DFT results

Within DD-PBE0 on HSE06 geometries, an Al substitutional on Hf next to the O vacancy in monoclinic hafnia (charge +2, spin 1/2, on the O site with 3 Hf at a mean 2.08 Å, about C1 symmetry, nucleus: Hf with 7 O at 2.03 to 2.26 Å, 4.32 Å from the atom with the most spin) (remark: the isotropic part lacks core polarization) is found to have an isotropic hyperfine coupling constant of ¹⁷⁷Hf of 5.66 MHz and an axial part (A∥ − A_iso)/2 of the ¹⁷⁷Hf hyperfine tensor of 1.45 MHz.